BaMgCuGe2 (I-4m2) was studied in r2SCAN meta-GGA, where its mean net atomic charge of Ba from Bader analysis equals 1.22 e, its mean net atomic charge of Mg from Bader analysis equals 1.52 e, its mean net atomic charge of Cu from Bader analysis equals -0.22 e and its mean net atomic charge of Ge from Bader analysis equals -1.26 e.
tetragonal RbCuC2 (P4/mmm, #123) was studied in r2SCAN meta-GGA, where its mean net atomic charge of Rb from Bader analysis equals 0.84 e, its mean net atomic charge of Cu from Bader analysis equals 0.39 e and its mean net atomic charge of C from Bader analysis equals -0.61 e.
Within r2SCAN+rVV10, triclinic C20H14CuO10 (P-1, #2) is found to have a mean net atomic charge of Cu from Bader analysis of 1.32 e, a mean net atomic charge of H from Bader analysis of 0.26 e, a mean net atomic charge of C from Bader analysis of 0.36 e and a mean net atomic charge of O from Bader analysis of -1.22 e.
cubic BaAuAl (P2_13, #198) was studied in r2SCAN meta-GGA, where its mean net atomic charge of Ba from Bader analysis equals 1.24 e, its mean net atomic charge of Au from Bader analysis equals -2.44 e and its mean net atomic charge of Al from Bader analysis equals 1.20 e.
tetragonal SrZnSn3 (I4mm, #107) was studied in r2SCAN meta-GGA, where its mean net atomic charge of Sr from Bader analysis equals 1.43 e, its mean net atomic charge of Zn from Bader analysis equals -0.14 e and its mean net atomic charge of Sn from Bader analysis equals -0.43 e.
orthorhombic SrPd5Si2 (Immm, #71) was studied in r2SCAN meta-GGA, where its mean net atomic charge of Sr from Bader analysis equals 1.42 e, its mean net atomic charge of Pd from Bader analysis equals -0.55 e and its mean net atomic charge of Si from Bader analysis equals 0.66 e.
Within r2SCAN+rVV10, triclinic C28H26CuN4O10 (P-1, #2) is found to have a mean net atomic charge of N from Bader analysis of -1.34 e, a mean net atomic charge of H from Bader analysis of 0.24 e, a mean net atomic charge of Cu from Bader analysis of 1.22 e, a mean net atomic charge of C from Bader analysis of 0.37 e and a mean net atomic charge of O from Bader analysis of -1.24 e.
tetragonal La2Sc2O (P4/mmm, #123) was studied in r2SCAN meta-GGA, where its mean net atomic charge of La from Bader analysis equals 0.59 e, its mean net atomic charge of Sc from Bader analysis equals 0.15 e and its mean net atomic charge of O from Bader analysis equals -1.48 e.
Within r2SCAN+U, trigonal K4MnMo4O15 (P-3, #147) is found to have a mean net atomic charge of K from Bader analysis of 0.88 e, a mean net atomic charge of Mn from Bader analysis of 1.62 e, a mean net atomic charge of Mo from Bader analysis of 2.76 e and a mean net atomic charge of O from Bader analysis of -1.08 e.
rhombohedral Rb3LiNp3Se8 (R-3m, #166) was studied in r2SCAN+rVV10, where its mean net atomic charge of Rb from Bader analysis equals 0.81 e, its mean net atomic charge of Li from Bader analysis equals 0.91 e, its mean net atomic charge of Np from Bader analysis equals 1.91 e and its mean net atomic charge of Se from Bader analysis equals -1.13 e.
tetragonal Mo5Cr4 (I4/mmm, #139) was studied in r2SCAN meta-GGA, where its mean net atomic charge of Mo from Bader analysis equals -0.15 e and its mean net atomic charge of Cr from Bader analysis equals 0.19 e.
orthorhombic BaIn4Se7 (Pmn2_1, #31) was studied in r2SCAN+rVV10, where its mean net atomic charge of Ba from Bader analysis equals 1.57 e, its mean net atomic charge of In from Bader analysis equals 1.12 e and its mean net atomic charge of Se from Bader analysis equals -0.86 e.
orthorhombic VAu2 (Immm, #71) was studied in r2SCAN meta-GGA, where its mean net atomic charge of V from Bader analysis equals 1.26 e and its mean net atomic charge of Au from Bader analysis equals -0.63 e.
tetragonal nickel niobate (P4_2/mnm, #136) was studied in r2SCAN+U, where its mean net atomic charge of Ni from Bader analysis equals 1.40 e, its mean net atomic charge of Nb from Bader analysis equals 2.91 e and its mean net atomic charge of O from Bader analysis equals -1.20 e.
Ni2Pt4Cu5 (P2/m) was studied in r2SCAN meta-GGA, where its mean net atomic charge of Ni from Bader analysis equals 0.31 e, its mean net atomic charge of Pt from Bader analysis equals -0.51 e and its mean net atomic charge of Cu from Bader analysis equals 0.28 e.
Within r2SCAN meta-GGA, monoclinic AcTiO3Cl (C2/m, #12) is found to have a mean net atomic charge of Ac from Bader analysis of 2.30 e, a mean net atomic charge of Ti from Bader analysis of 2.34 e, a mean net atomic charge of O from Bader analysis of -1.28 e and a mean net atomic charge of Cl from Bader analysis of -0.81 e.
Within r2SCAN meta-GGA, trigonal CsGa(SeO4)2 (P-3, #147) is found to have a mean net atomic charge of Cs from Bader analysis of 0.92 e, a mean net atomic charge of Ga from Bader analysis of 2.12 e, a mean net atomic charge of Se from Bader analysis of 3.01 e and a mean net atomic charge of O from Bader analysis of -1.13 e.
Sc12Co5Al (Immm) was studied in r2SCAN meta-GGA, where its mean net atomic charge of Sc from Bader analysis equals 1.19 e, its mean net atomic charge of Co from Bader analysis equals -2.36 e and its mean net atomic charge of Al from Bader analysis equals -2.54 e.
cubic NbIrCuGa (F-43m, #216) was studied in r2SCAN meta-GGA, where its mean net atomic charge of Nb from Bader analysis equals 1.33 e, its mean net atomic charge of Ir from Bader analysis equals -1.57 e, its mean net atomic charge of Cu from Bader analysis equals -0.10 e and its mean net atomic charge of Ga from Bader analysis equals 0.33 e.
cubic NbRh3 (Pm-3m, #221) was studied in r2SCAN meta-GGA, where its mean net atomic charge of Nb from Bader analysis equals 1.50 e and its mean net atomic charge of Rh from Bader analysis equals -0.50 e.
tetragonal TiPd6Hg (P4/mmm, #123) was studied in r2SCAN meta-GGA, where its mean net atomic charge of Ti from Bader analysis equals 1.61 e, its mean net atomic charge of Pd from Bader analysis equals -0.28 e and its mean net atomic charge of Hg from Bader analysis equals 0.09 e.
orthorhombic InBr2F (Immm, #71) was studied in r2SCAN+rVV10, where its mean net atomic charge of In from Bader analysis equals 1.79 e, its mean net atomic charge of Br from Bader analysis equals -0.50 e and its mean net atomic charge of F from Bader analysis equals -0.78 e.
Within r2SCAN+U, trigonal RbKUF6 (P-31c, #163) is found to have a mean net atomic charge of Rb from Bader analysis of 0.93 e, a mean net atomic charge of K from Bader analysis of 0.91 e, a mean net atomic charge of U from Bader analysis of 2.82 e and a mean net atomic charge of F from Bader analysis of -0.78 e.
MoNiSi (Pnma) was studied in r2SCAN meta-GGA, where its mean net atomic charge of Mo from Bader analysis equals 0.62 e, its mean net atomic charge of Ni from Bader analysis equals -0.54 e and its mean net atomic charge of Si from Bader analysis equals -0.08 e.